Calculated properties

- MgCa [#221]: r²SCAN (remark: without LO-TO splitting) top zone-centre optical mode 209 1/cm
- Ta₂Ge [#139]: HSE theoretical VBM–CBM gap 0.0 eV [observed: Ta2Ge (phase not stated): band gap 0 eV (a metal, no gap)]